Relaxed structures from a DFT study of Sb substituting for Si at the coincidence interface of C54 TiSi2(001) with Ti-terminated TiN(111)

They can include metastable forms and reference structures, such as a clean host or a free molecule. Learned potentials proposed many of the starting structures, and made any amorphous part.

A slab (N57SbSi83Ti118, net moment 9.8 μB), relaxed in r2SCAN with the first 59 atoms held:
259
Lattice="11.873 4.1324 0 2.3153 12.3972 0 0 0 33.44" pbc="T T F"
N 5.993 2.881 12.629
N 10.833 10.036 12.637
N 9.554 12.662 12.638
N 11.152 15.067 12.637
N 1.489 0.721 12.671
N 3.136 3.07 12.661
N 10.489 5.062 12.72
N 7.623 5.269 12.656
N 4.684 5.479 12.679
N 1.853 5.725 12.714
N 12.097 7.457 12.729
N 9.222 7.666 12.7
N 6.315 7.886 12.724
N 3.45 8.088 12.681
N 7.937 10.29 12.687
N 5.061 10.464 12.736
N 2.166 10.709 12.698
N 12.441 12.46 12.67
N 6.671 12.865 12.661
Ti 6.109 4.567 13.722
Ti 10.93 11.698 13.731
Ti 4.564 2.109 13.843
Ti 7.717 6.919 13.849
Ti 9.324 9.356 13.83
Ti 5.141 12.143 13.834
Ti 1.655 2.391 13.873
Ti 8.968 4.285 13.901
Ti 3.227 4.673 13.916
Ti 4.81 7.104 13.888
Ti 1.941 7.447 13.91
Ti 12.232 9.164 13.885
Ti 3.497 9.743 13.884
Ti 8.077 11.992 13.892
Ti 2.341 12.381 13.874
Ti 12.467 14.15 13.855
Ti 9.672 14.332 13.866
Ti 10.572 6.721 13.986
Ti 6.492 9.552 13.988
Si 6.182 6.657 16.047
Si 10.833 9.557 16.049
Si 13.532 13.508 16.039
Si 8.488 13.602 16.032
Si 1.203 1.204 16.094
Si 3.486 2.709 16.054
Si 8.522 5.519 16.061
Si 8.543 10.79 16.062
Si 3.856 11.013 16.078
Si 10.798 15.091 16.07
Ti 6.071 3.892 16.218
Si 3.765 5.577 16.19
Si 1.316 6.602 16.196
Ti 10.915 12.4 16.217
Ti 1.279 3.96 16.28
Ti 10.782 3.991 16.3
Ti 3.899 8.213 16.301
Ti 8.494 8.15 16.286
Ti 6.212 12.269 16.264
Si 6.184 9.599 16.443
Si 10.831 6.714 16.457
Ti 4.488 2.155 6.504
Ti 1.608 2.373 6.511
Ti 8.991 4.333 6.507
Ti 6.106 4.551 6.503
Ti 3.222 4.767 6.507
Ti 10.603 6.722 6.513
Ti 7.722 6.941 6.51
Ti 4.84 7.161 6.512
Ti 1.958 7.377 6.51
Ti 12.215 9.114 6.511
Ti 9.335 9.328 6.511
Ti 6.455 9.548 6.514
Ti 3.575 9.77 6.515
Ti 10.95 11.723 6.502
Ti 8.069 11.939 6.505
Ti 5.189 12.158 6.512
Ti 2.312 12.38 6.511
Ti 12.569 14.12 6.505
Ti 9.687 14.336 6.499
N 2.988 1.429 7.669
N 7.487 3.607 7.662
N 4.602 3.824 7.663
N 1.723 4.041 7.671
N 11.983 5.781 7.675
N 9.105 5.998 7.674
N 6.219 6.217 7.67
N 3.337 6.436 7.67
N 10.717 8.386 7.674
N 7.835 8.604 7.674
N 4.955 8.823 7.676
N 2.077 9.044 7.673
N 12.332 10.782 7.669
N 9.449 10.995 7.667
N 6.569 11.213 7.671
N 3.691 11.435 7.677
N 11.066 13.393 7.661
N 8.183 13.608 7.662
N 12.685 15.787 7.67
Ti 1.488 0.704 8.904
Ti 5.984 2.88 8.884
Ti 3.102 3.097 8.897
Ti 10.485 5.057 8.91
Ti 7.602 5.276 8.893
Ti 4.717 5.49 8.892
Ti 1.841 5.707 8.904
Ti 12.099 7.447 8.909
Ti 9.216 7.665 8.908
Ti 6.334 7.882 8.91
Ti 3.455 8.1 8.91
Ti 10.832 10.054 8.895
Ti 7.947 10.27 8.903
Ti 5.069 10.488 8.909
Ti 2.19 10.711 8.903
Ti 12.447 12.45 8.89
Ti 9.564 12.664 8.885
Ti 6.682 12.879 8.895
Ti 11.183 15.062 8.893
N 4.486 2.15 10.164
N 1.604 2.374 10.188
N 8.989 4.336 10.173
N 6.1 4.553 10.16
N 3.214 4.766 10.177
N 10.604 6.72 10.19
N 7.723 6.94 10.186
N 4.831 7.161 10.185
N 1.955 7.378 10.178
N 12.216 9.111 10.184
N 9.331 9.321 10.183
N 6.448 9.542 10.194
N 3.571 9.765 10.191
N 10.947 11.72 10.165
N 8.058 11.936 10.171
N 5.184 12.152 10.183
N 12.565 14.125 10.173
N 9.678 14.332 10.156
N 14.18 16.515 10.19
Ti 7.493 3.609 11.426
Ti 4.593 3.826 11.432
Ti 6.208 6.224 11.443
Ti 12.336 10.777 11.444
Ti 9.438 10.984 11.431
Ti 11.062 13.397 11.428
Ti 8.186 13.605 11.437
Ti 2.983 1.427 11.451
Ti 1.724 4.044 11.482
Ti 11.985 5.787 11.489
Ti 9.107 5.997 11.475
Ti 3.337 6.426 11.472
Ti 10.722 8.378 11.472
Ti 7.82 8.6 11.484
Ti 4.952 8.828 11.498
Ti 2.057 9.044 11.457
Ti 6.563 11.204 11.478
Ti 3.681 11.435 11.461
Ti 12.684 15.79 11.473
Ti 4.931 1.94 18.237
Ti 12.071 14.344 18.236
Si 2.59 3.348 18.342
Si 7.369 3.343 18.291
Si 4.872 4.684 18.308
Ti 7.31 6.074 18.318
Si 2.543 8.798 18.339
Ti 9.694 10.21 18.307
Si 2.581 11.59 18.329
Si 12.118 11.601 18.305
Si 4.855 12.963 18.312
Si 9.621 12.951 18.286
Si 9.638 4.72 18.383
Ti 2.557 6.071 18.39
Ti 12.088 6.053 18.43
Si 4.992 7.46 18.405
Si 9.682 7.47 18.427
Si 7.315 8.815 18.422
Si 12.006 8.809 18.393
Ti 4.905 10.232 18.412
Si 7.359 11.561 18.361
Si 4.992 3.317 20.443
Si 9.721 11.625 20.444
Si 7.237 12.961 20.449
Si 12.008 12.967 20.432
Ti 9.652 14.343 20.44
Si 0.165 0.522 20.529
Ti 2.572 1.942 20.495
Si 2.535 4.674 20.503
Si 7.272 4.663 20.467
Ti 4.94 6.045 20.493
Ti 9.692 6.064 20.523
Si 7.333 7.445 20.504
Si 2.592 7.469 20.491
Si 12.098 7.473 20.52
Si 4.905 8.808 20.506
Si 9.659 8.841 20.495
Ti 2.547 10.208 20.486
Ti 7.298 10.223 20.519
Ti 12.069 10.225 20.484
Si 4.956 11.634 20.518
Si 12.071 15.719 20.455
Si 6.114 2.618 22.598
Ti 3.767 3.987 22.611
Ti 8.523 4.008 22.595
Si 1.402 5.375 22.631
Si 6.168 5.382 22.63
Si 10.933 5.399 22.648
Si 3.712 6.741 22.587
Si 8.466 6.742 22.606
Ti 6.121 8.138 22.626
Ti 10.857 8.14 22.619
Si 3.768 9.536 22.603
Si 8.516 9.527 22.602
Si 10.827 10.892 22.567
Ti 8.486 12.287 22.585
Ti 13.227 12.281 22.597
Si 6.141 13.647 22.619
Si 10.889 13.68 22.551
Si 13.196 15.034 22.632
Si 1.35 2.608 22.659
Si 6.07 10.906 22.662
Ti 3.729 12.282 22.652
Si 3.739 2.591 24.749
Si 3.728 5.406 24.72
Si 8.486 5.398 24.728
Si 1.296 6.758 24.74
Ti 3.736 8.123 24.704
Ti 8.484 8.133 24.721
Si 10.865 9.57 24.722
Si 8.46 10.876 24.709
Ti 10.872 12.29 24.684
Si 8.541 13.646 24.733
Si 10.87 15.005 24.707
Si 1.421 1.279 24.798
Ti 1.363 4.001 24.838
Ti 6.13 3.998 24.81
Ti 10.923 4.017 24.834
Si 6.062 6.765 24.769
Si 10.818 6.779 24.764
Si 6.173 9.522 24.774
Si 3.766 10.842 24.755
Si 13.3 13.646 24.753
Ti 6.092 12.296 24.866
Ti 5.092 2.008 26.836
Si 7.545 3.221 26.837
Ti 12.004 6.09 26.838
Si 7.493 11.595 26.82
Si 2.872 3.372 26.883
Si 9.524 4.814 26.853
Si 4.801 4.914 26.878
Ti 7.247 6.04 26.873
Ti 2.469 6.084 26.857
Si 4.851 7.483 26.912
Si 9.64 7.505 26.935
Si 2.599 8.74 26.908
Si 7.326 8.738 26.899
Si 11.841 8.87 26.852
Ti 4.993 10.124 26.911
Ti 9.656 10.227 26.892
Si 2.683 11.34 26.855
Si 12.012 11.659 26.875
Si 9.742 12.941 26.886
Ti 12.1 14.347 26.86
Sb 4.816 12.988 27.698

A slab (N57SbSi83Ti118, net moment 10.8 μB), relaxed in r2SCAN with the first 59 atoms held:
259
Lattice="11.873 4.1324 0 2.3153 12.3972 0 0 0 33.44" pbc="T T F"
N 5.993 2.881 12.629
N 10.833 10.036 12.637
N 9.554 12.662 12.638
N 11.152 15.067 12.637
N 1.489 0.721 12.671
N 3.136 3.07 12.661
N 10.489 5.062 12.72
N 7.623 5.269 12.656
N 4.684 5.479 12.679
N 1.853 5.725 12.714
N 12.097 7.457 12.729
N 9.222 7.666 12.7
N 6.315 7.886 12.724
N 3.45 8.088 12.681
N 7.937 10.29 12.687
N 5.061 10.464 12.736
N 2.166 10.709 12.698
N 12.441 12.46 12.67
N 6.671 12.865 12.661
Ti 6.109 4.567 13.722
Ti 10.93 11.698 13.731
Ti 4.564 2.109 13.843
Ti 7.717 6.919 13.849
Ti 9.324 9.356 13.83
Ti 5.141 12.143 13.834
Ti 1.655 2.391 13.873
Ti 8.968 4.285 13.901
Ti 3.227 4.673 13.916
Ti 4.81 7.104 13.888
Ti 1.941 7.447 13.91
Ti 12.232 9.164 13.885
Ti 3.497 9.743 13.884
Ti 8.077 11.992 13.892
Ti 2.341 12.381 13.874
Ti 12.467 14.15 13.855
Ti 9.672 14.332 13.866
Ti 10.572 6.721 13.986
Ti 6.492 9.552 13.988
Si 6.182 6.657 16.047
Si 10.833 9.557 16.049
Si 13.532 13.508 16.039
Si 8.488 13.602 16.032
Si 1.203 1.204 16.094
Si 3.486 2.709 16.054
Si 8.522 5.519 16.061
Si 8.543 10.79 16.062
Si 3.856 11.013 16.078
Si 10.798 15.091 16.07
Ti 6.071 3.892 16.218
Si 3.765 5.577 16.19
Si 1.316 6.602 16.196
Ti 10.915 12.4 16.217
Ti 1.279 3.96 16.28
Ti 10.782 3.991 16.3
Ti 3.899 8.213 16.301
Ti 8.494 8.15 16.286
Ti 6.212 12.269 16.264
Si 6.184 9.599 16.443
Si 10.831 6.714 16.457
Ti 4.488 2.155 6.504
Ti 1.608 2.373 6.51
Ti 8.991 4.333 6.506
Ti 6.106 4.551 6.503
Ti 3.222 4.767 6.507
Ti 10.603 6.722 6.513
Ti 7.722 6.941 6.51
Ti 4.84 7.161 6.512
Ti 1.958 7.377 6.51
Ti 12.215 9.114 6.511
Ti 9.335 9.328 6.511
Ti 6.455 9.549 6.514
Ti 3.575 9.77 6.515
Ti 10.95 11.723 6.502
Ti 8.069 11.939 6.505
Ti 5.189 12.158 6.512
Ti 2.312 12.38 6.511
Ti 12.569 14.12 6.505
Ti 9.687 14.336 6.499
N 2.988 1.429 7.669
N 7.487 3.607 7.662
N 4.602 3.824 7.662
N 1.723 4.041 7.671
N 11.983 5.781 7.675
N 9.105 5.998 7.674
N 6.219 6.217 7.67
N 3.337 6.436 7.67
N 10.717 8.386 7.674
N 7.835 8.604 7.674
N 4.955 8.823 7.676
N 2.077 9.044 7.672
N 12.332 10.782 7.669
N 9.449 10.995 7.667
N 6.569 11.213 7.671
N 3.691 11.435 7.677
N 11.066 13.393 7.661
N 8.183 13.608 7.662
N 12.685 15.787 7.67
Ti 1.488 0.704 8.904
Ti 5.984 2.88 8.884
Ti 3.102 3.097 8.897
Ti 10.485 5.057 8.91
Ti 7.602 5.276 8.893
Ti 4.717 5.49 8.892
Ti 1.841 5.707 8.904
Ti 12.099 7.447 8.909
Ti 9.216 7.665 8.908
Ti 6.334 7.882 8.91
Ti 3.455 8.1 8.91
Ti 10.832 10.054 8.895
Ti 7.947 10.27 8.903
Ti 5.069 10.488 8.909
Ti 2.19 10.711 8.903
Ti 12.447 12.45 8.89
Ti 9.564 12.664 8.885
Ti 6.682 12.879 8.895
Ti 11.183 15.062 8.893
N 4.486 2.15 10.164
N 1.604 2.374 10.187
N 8.989 4.336 10.173
N 6.1 4.553 10.16
N 3.214 4.766 10.177
N 10.604 6.72 10.19
N 7.723 6.94 10.186
N 4.831 7.161 10.185
N 1.955 7.378 10.178
N 12.216 9.111 10.184
N 9.33 9.321 10.183
N 6.448 9.542 10.194
N 3.571 9.765 10.191
N 10.947 11.72 10.165
N 8.058 11.936 10.171
N 5.184 12.152 10.183
N 12.565 14.125 10.172
N 9.678 14.332 10.156
N 14.18 16.515 10.19
Ti 7.493 3.609 11.425
Ti 4.593 3.826 11.432
Ti 6.208 6.224 11.443
Ti 12.336 10.777 11.444
Ti 9.438 10.984 11.431
Ti 11.062 13.397 11.428
Ti 8.186 13.605 11.437
Ti 2.983 1.427 11.451
Ti 1.724 4.044 11.482
Ti 11.985 5.788 11.489
Ti 9.107 5.997 11.475
Ti 3.337 6.426 11.472
Ti 10.722 8.378 11.472
Ti 7.82 8.6 11.484
Ti 4.952 8.828 11.498
Ti 2.057 9.044 11.457
Ti 6.563 11.204 11.478
Ti 3.681 11.436 11.461
Ti 12.684 15.79 11.473
Ti 4.929 1.942 18.239
Ti 12.069 14.343 18.233
Si 7.368 3.346 18.293
Si 2.59 3.353 18.338
Si 4.873 4.69 18.313
Ti 7.311 6.075 18.319
Si 2.538 8.797 18.344
Ti 9.693 10.21 18.309
Si 2.58 11.585 18.331
Si 12.12 11.604 18.304
Si 4.855 12.957 18.31
Si 9.621 12.952 18.286
Si 9.636 4.718 18.38
Ti 2.557 6.075 18.392
Ti 12.09 6.05 18.424
Si 4.994 7.46 18.412
Si 9.682 7.47 18.424
Si 7.314 8.814 18.423
Si 12.009 8.813 18.387
Ti 4.904 10.228 18.415
Si 7.355 11.56 18.361
Si 4.987 3.322 20.445
Si 9.719 11.627 20.446
Si 7.237 12.961 20.448
Si 12.01 12.966 20.433
Ti 9.65 14.345 20.441
Si 12.069 15.716 20.448
Si 0.169 0.52 20.519
Ti 2.573 1.943 20.481
Si 2.535 4.678 20.501
Si 7.268 4.665 20.465
Ti 4.933 6.053 20.508
Ti 9.695 6.062 20.517
Si 7.33 7.446 20.509
Si 2.598 7.47 20.505
Si 12.094 7.476 20.502
Si 4.902 8.806 20.523
Si 9.659 8.84 20.493
Ti 2.556 10.203 20.499
Ti 7.299 10.222 20.518
Ti 12.065 10.229 20.477
Si 4.964 11.63 20.518
Si 1.357 2.631 22.61
Si 6.108 2.618 22.595
Ti 3.769 4.013 22.616
Ti 8.523 4.004 22.588
Si 1.409 5.403 22.611
Si 6.167 5.394 22.636
Si 10.932 5.394 22.637
Si 8.474 6.74 22.599
Si 3.714 6.77 22.64
Ti 6.127 8.149 22.645
Ti 10.868 8.139 22.608
Si 8.521 9.524 22.599
Si 10.827 10.89 22.571
Ti 3.718 12.271 22.637
Ti 8.482 12.278 22.585
Ti 13.224 12.28 22.606
Si 6.131 13.658 22.61
Si 10.883 13.67 22.552
Si 13.191 15.036 22.612
Si 3.772 9.52 22.657
Si 6.064 10.884 22.66
Si 1.375 1.291 24.738
Si 3.724 2.624 24.74
Si 8.488 5.404 24.719
Si 6.073 6.726 24.745
Ti 8.478 8.124 24.709
Si 10.873 9.551 24.715
Si 8.491 10.863 24.712
Ti 10.876 12.286 24.693
Si 8.536 13.641 24.734
Si 13.286 13.674 24.717
Si 10.838 14.996 24.701
Ti 1.361 4.015 24.77
Ti 6.13 3.983 24.795
Ti 10.887 4.014 24.816
Si 3.767 5.418 24.776
Si 1.329 6.761 24.751
Si 10.807 6.776 24.751
Si 6.191 9.527 24.836
Si 3.74 10.879 24.77
Ti 6.102 12.299 24.81
Ti 3.761 8.134 24.85
Ti 4.966 1.882 26.822
Si 7.486 3.186 26.841
Ti 7.228 6.028 26.842
Si 11.9 8.836 26.824
Si 7.493 11.531 26.834
Ti 12.071 14.361 26.845
Si 2.658 3.243 26.895
Si 4.746 4.625 26.89
Si 9.496 4.783 26.863
Ti 2.447 5.975 26.893
Ti 11.995 6.109 26.854
Si 9.647 7.484 26.896
Si 2.314 8.755 26.87
Ti 9.703 10.217 26.898
Ti 5.037 10.401 26.905
Si 2.696 11.528 26.882
Si 11.991 11.582 26.876
Si 9.673 12.921 26.874
Si 4.694 13.12 26.887
Si 7.466 8.743 26.957
Sb 4.768 7.676 27.629

A slab (N57SbSi83Ti118, net moment 9.8 μB), relaxed in r2SCAN with the first 59 atoms held:
259
Lattice="11.873 4.1324 0 2.3153 12.3972 0 0 0 33.44" pbc="T T F"
N 5.993 2.881 12.629
N 10.833 10.036 12.637
N 9.554 12.662 12.638
N 11.152 15.067 12.637
N 1.489 0.721 12.671
N 3.136 3.07 12.661
N 10.489 5.062 12.72
N 7.623 5.269 12.656
N 4.684 5.479 12.679
N 1.853 5.725 12.714
N 12.097 7.457 12.729
N 9.222 7.666 12.7
N 6.315 7.886 12.724
N 3.45 8.088 12.681
N 7.937 10.29 12.687
N 5.061 10.464 12.736
N 2.166 10.709 12.698
N 12.441 12.46 12.67
N 6.671 12.865 12.661
Ti 6.109 4.567 13.722
Ti 10.93 11.698 13.731
Ti 4.564 2.109 13.843
Ti 7.717 6.919 13.849
Ti 9.324 9.356 13.83
Ti 5.141 12.143 13.834
Ti 1.655 2.391 13.873
Ti 8.968 4.285 13.901
Ti 3.227 4.673 13.916
Ti 4.81 7.104 13.888
Ti 1.941 7.447 13.91
Ti 12.232 9.164 13.885
Ti 3.497 9.743 13.884
Ti 8.077 11.992 13.892
Ti 2.341 12.381 13.874
Ti 12.467 14.15 13.855
Ti 9.672 14.332 13.866
Ti 10.572 6.721 13.986
Ti 6.492 9.552 13.988
Si 6.182 6.657 16.047
Si 10.833 9.557 16.049
Si 13.532 13.508 16.039
Si 8.488 13.602 16.032
Si 1.203 1.204 16.094
Si 3.486 2.709 16.054
Si 8.522 5.519 16.061
Si 8.543 10.79 16.062
Si 3.856 11.013 16.078
Si 10.798 15.091 16.07
Ti 6.071 3.892 16.218
Si 3.765 5.577 16.19
Si 1.316 6.602 16.196
Ti 10.915 12.4 16.217
Ti 1.279 3.96 16.28
Ti 10.782 3.991 16.3
Ti 3.899 8.213 16.301
Ti 8.494 8.15 16.286
Ti 6.212 12.269 16.264
Si 6.184 9.599 16.443
Si 10.831 6.714 16.457
Ti 4.488 2.155 6.504
Ti 1.608 2.373 6.511
Ti 8.991 4.333 6.507
Ti 6.106 4.551 6.503
Ti 3.222 4.767 6.507
Ti 10.603 6.722 6.513
Ti 7.722 6.941 6.51
Ti 4.84 7.161 6.512
Ti 1.958 7.377 6.51
Ti 12.215 9.114 6.511
Ti 9.335 9.328 6.511
Ti 6.455 9.549 6.514
Ti 3.575 9.77 6.515
Ti 10.95 11.723 6.502
Ti 8.069 11.939 6.505
Ti 5.189 12.158 6.512
Ti 2.312 12.38 6.511
Ti 12.569 14.12 6.505
Ti 9.687 14.336 6.499
N 2.988 1.429 7.669
N 7.487 3.607 7.662
N 4.602 3.824 7.663
N 1.723 4.041 7.671
N 11.983 5.781 7.675
N 9.105 5.998 7.674
N 6.219 6.217 7.67
N 3.337 6.436 7.67
N 10.717 8.386 7.674
N 7.835 8.604 7.674
N 4.955 8.823 7.676
N 2.077 9.044 7.673
N 12.332 10.782 7.669
N 9.449 10.995 7.667
N 6.569 11.213 7.671
N 3.691 11.435 7.677
N 11.066 13.393 7.661
N 8.183 13.608 7.662
N 12.685 15.787 7.67
Ti 1.488 0.704 8.904
Ti 5.985 2.88 8.884
Ti 3.102 3.097 8.897
Ti 10.485 5.057 8.91
Ti 7.602 5.276 8.893
Ti 4.717 5.49 8.892
Ti 1.841 5.707 8.904
Ti 12.099 7.447 8.909
Ti 9.216 7.665 8.908
Ti 6.334 7.882 8.91
Ti 3.455 8.1 8.91
Ti 10.832 10.054 8.895
Ti 7.947 10.27 8.903
Ti 5.069 10.488 8.909
Ti 2.19 10.711 8.903
Ti 12.447 12.45 8.89
Ti 9.564 12.664 8.885
Ti 6.682 12.879 8.895
Ti 11.183 15.062 8.893
N 4.486 2.15 10.164
N 1.604 2.374 10.187
N 8.989 4.336 10.173
N 6.1 4.553 10.16
N 3.214 4.766 10.177
N 10.604 6.72 10.19
N 7.723 6.94 10.186
N 4.831 7.161 10.185
N 1.955 7.378 10.178
N 12.216 9.111 10.184
N 9.33 9.321 10.183
N 6.448 9.542 10.195
N 3.571 9.765 10.191
N 10.947 11.72 10.165
N 8.058 11.936 10.171
N 5.184 12.152 10.183
N 12.565 14.125 10.173
N 9.678 14.332 10.156
N 14.18 16.515 10.19
Ti 7.493 3.609 11.426
Ti 4.593 3.826 11.432
Ti 6.208 6.224 11.443
Ti 12.336 10.777 11.444
Ti 9.438 10.984 11.431
Ti 11.062 13.397 11.428
Ti 8.186 13.605 11.437
Ti 2.983 1.427 11.451
Ti 1.724 4.044 11.482
Ti 11.985 5.788 11.489
Ti 9.107 5.997 11.475
Ti 3.337 6.426 11.472
Ti 10.722 8.378 11.473
Ti 7.82 8.6 11.484
Ti 4.952 8.828 11.498
Ti 2.057 9.044 11.457
Ti 6.563 11.204 11.478
Ti 3.681 11.435 11.461
Ti 12.684 15.79 11.473
Ti 4.931 1.941 18.233
Ti 12.07 14.341 18.239
Si 7.367 3.34 18.289
Si 2.592 3.354 18.344
Si 4.872 4.686 18.308
Ti 7.311 6.073 18.313
Si 2.541 8.796 18.343
Ti 9.693 10.208 18.312
Si 2.579 11.592 18.331
Si 12.118 11.599 18.309
Si 9.621 12.946 18.288
Si 4.854 12.965 18.311
Si 9.641 4.722 18.381
Ti 2.558 6.073 18.395
Ti 12.09 6.055 18.431
Si 4.994 7.458 18.401
Si 9.684 7.469 18.429
Si 7.317 8.813 18.417
Si 12.01 8.812 18.397
Ti 4.904 10.233 18.409
Si 7.359 11.563 18.358
Si 4.99 3.319 20.435
Si 9.727 11.623 20.45
Si 7.239 12.962 20.441
Si 12.015 12.961 20.442
Ti 9.655 14.341 20.437
Si 0.163 0.523 20.529
Ti 2.569 1.946 20.497
Si 2.524 4.681 20.512
Si 7.276 4.663 20.456
Ti 4.934 6.052 20.491
Ti 9.699 6.062 20.526
Si 7.335 7.444 20.492
Si 2.589 7.471 20.506
Si 12.098 7.479 20.526
Si 4.902 8.809 20.499
Si 9.669 8.839 20.506
Ti 2.551 10.206 20.488
Ti 7.302 10.22 20.506
Ti 12.07 10.227 20.493
Si 4.957 11.632 20.509
Si 12.071 15.717 20.451
Si 6.112 2.613 22.576
Ti 3.771 4.002 22.607
Ti 8.523 4.014 22.586
Si 6.168 5.381 22.594
Si 3.711 6.752 22.614
Si 8.47 6.758 22.598
Ti 6.128 8.141 22.603
Ti 10.87 8.128 22.645
Si 3.771 9.515 22.613
Si 8.516 9.535 22.595
Si 6.069 10.889 22.629
Si 10.829 10.874 22.599
Ti 3.727 12.273 22.637
Ti 8.482 12.283 22.579
Ti 13.217 12.272 22.626
Si 6.134 13.651 22.608
Si 10.885 13.672 22.56
Si 13.19 15.035 22.617
Si 1.356 2.635 22.664
Si 1.409 5.4 22.66
Si 10.941 5.403 22.666
Si 3.744 2.614 24.723
Si 3.742 5.403 24.735
Si 8.498 5.418 24.706
Si 6.105 6.747 24.715
Ti 8.512 8.149 24.709
Si 6.193 9.511 24.744
Si 10.903 9.573 24.725
Si 3.766 10.85 24.733
Si 8.505 10.869 24.71
Ti 10.852 12.306 24.705
Si 8.53 13.661 24.719
Si 10.819 15.018 24.707
Si 1.415 1.262 24.77
Ti 6.119 3.999 24.757
Ti 10.919 3.998 24.815
Si 1.293 6.762 24.822
Ti 3.744 8.136 24.776
Ti 6.133 12.271 24.806
Si 13.281 13.677 24.751
Ti 1.361 4.016 24.866
Si 10.813 6.769 24.854
Ti 5.008 1.932 26.832
Si 7.46 3.31 26.821
Si 9.525 4.846 26.832
Si 5.079 7.438 26.828
Si 2.798 3.256 26.888
Si 4.848 4.803 26.861
Ti 12.002 5.879 26.895
Ti 7.271 6.051 26.871
Ti 2.592 6.151 26.882
Si 2.382 8.802 26.913
Si 7.338 8.796 26.881
Ti 5.016 10.162 26.861
Ti 9.76 10.232 26.853
Si 2.76 11.377 26.875
Si 7.513 11.53 26.851
Si 4.768 12.964 26.882
Si 9.681 13.027 26.893
Ti 12.082 14.467 26.854
Si 9.517 7.552 26.984
Si 11.867 11.876 27.037
Sb 12.314 8.539 27.667
